Calculated properties

Ca5Ta4O15 (No. 165), T/K = 600 by r²SCAN -> 3rd-order/2nd-order force ratio in percent for thermal displacements with classical statistics 20, percent of heat-carrying phonon scattering due to four-phonon processes 14, tunnelling contribution as a percentage of thermal conductivity 48
Cu2MnSiS4 (I-42m) by r²SCAN and PBEsol+U -> stiffness matrix element C11 111 GPa, stiffness matrix element C12 75.1 GPa, stiffness matrix element C13 67.6 GPa, stiffness matrix element C33 105 GPa, stiffness matrix element C44 41.2 GPa, stiffness matrix element C66 43.7 GPa
AgZnCrF6 (P-31c), at 300 K by r²SCAN+U -> median group velocity of heat-carrying phonons along the direction of highest thermal conductivity 1.4 km s⁻¹, median lifetime of heat-carrying phonons along the direction of highest thermal conductivity 3.3 ps
CaGe2 (P63mc) by r²SCAN with spin–orbit coupling (remark: The undoped crystal's own electrons and holes change the coefficient by 10 μV/K or more up to 10²⁰ per cm³ at 300 K, up to 10²⁰ at 600 K and up to 10²⁰ at 900 K, and the second set's often at heavier doping and lower temperature too. Those values, of which some even have their sign reversed, hang on the overlap, and on giving electrons and holes the same relaxation time. r2SCAN can close a real gap. HSE06 gives these bands no gap) -> conductivity-to-relaxation-time ratio (undoped, a direction, 300 K) 48 ×10¹⁸ per Ω m s, conductivity-to-relaxation-time ratio (undoped, a direction, 600 K) 50 ×10¹⁸ per Ω m s, conductivity-to-relaxation-time ratio (undoped, a direction, 900 K) 54 ×10¹⁸ per Ω m s, undoped conductivity σ along lattice vector c divided by scattering time τ at room temperature 41 ×10¹⁸ per Ω m s, undoped conductivity σ along lattice vector c divided by scattering time τ at 600 K 42 ×10¹⁸ per Ω m s, undoped conductivity σ along lattice vector c divided by scattering time τ at 900 K 45 ×10¹⁸ per Ω m s